Computed values

RPBE//rev-vdW-DF2 run on formation of NH* and adsorbed atomic carbon from CNH* on rhodium (111) precovered with C at an areal density of 4.0 at./nm², 1.01 nm² surface supercell (remark: not checked against measurements; the layer rearranges into a higher form than its reference, and a lower one may exist) finished: reaction energy at infinite separation of the adsorbed species = 0.56 eV
r2SCAN+rVV10 run on hydroxylated m-HfO2(-111) (2.3 terminal OH nm⁻², 2.3 bridging OH nm⁻²), reaction O-H* + O-Hf(OMe)3* → (O)2Hf(OMe)2* + MeOH (later ligand exchange; following O-H* + Hf(OMe)4 → O-Hf(OMe)3* + MeOH; the grafted Hf is bonded to two O of the surface), surface cell area 1.31 nm² (remark: not checked against measurements) finished: reaction energy ΔEr to the isolated products = 3.51 eV, reaction energy to separated products at the most favourable site found = 2.26 eV, reaction energy, final state = products on the surface before desorption = 1.83 eV, energy required to desorb the gaseous product = 1.68 eV
RPBE//r2SCAN+rVV10 run on Si0.5Ge0.5(100)-(2×1), with one H on each dimer atom, etch step (*Si)GeH3 → *SiH + GeH2(g) (GeH2 leaving; once the site has reacted with 2 H2), at the Ge that starts bonded to H at 1.53, H at 1.53, H at 1.54 and Si at 2.39 Å, whose 1.53 Å bond breaks, whose 2.39 Å bond breaks, 1.22 nm² cell (remark: r2SCAN+rVV10 missed its lab check on desorption; may include the relief of strain in an etched pit; one random arrangement of the alloy) finished: energy of reaction to form the isolated products = 1.25 eV
r2SCAN+rVV10//rev-vdW-DF2 run on BHN(CH3)2* dissociation to BN(CH3)2* + H* at the (110) surface of molybdenum (remark: not checked against measurements) finished: reaction energy at infinite separation of the adsorbed species = -0.11 eV
rev-vdW-DF2//r2SCAN+rVV10 run on amorphous MoO3 with 4.1 OH per nm² (a model of molybdenum's native oxide), reaction Ru(EtCp)2 → C14H17Ru* + H* (by C-H scission; Ru(EtCp)2 = bis(ethylcyclopentadienyl)ruthenium), 1.46 nm² cell (remark: not checked against measurements; one patch of a glass that a learned potential made) finished: E(adsorbed products) − E(separated reactants) = -0.92 eV
optB88-vdW//rev-vdW-DF2 run on the reaction cyclo[C(CH2CH3)(SiI)CHCHCHCH]* → (EtCp)* + SiI* on Si-terminated IrSi(011) (axes b < a < c) (remark: not checked against measurements; an adsorbate has partly split) finished: reaction energy at infinite separation of the adsorbed species = 0.14 eV
r2SCAN+rVV10 run on clean Cu(111), reaction [C6H12S]H* + RuO4 → [C6H12S]ORuO2(OH)* at a full inhibitor layer of hexanethiol (bound by HexSH → C6H13S* + ½ H2; 6.1 per nm²), 1.48 nm² surface unit cell (remark: not checked against measurements; other bonds change too) finished: E(adsorbed products) − E(separated reactants) = -1.80 eV
r2SCAN+rVV10//rev-vdW-DF2 run on the reaction SiF2CH3* → SiFCH3* + F* on Si-terminated NbSi2(10-12) (remark: not checked against measurements) finished: reaction energy at infinite separation of the adsorbed species = 0.25 eV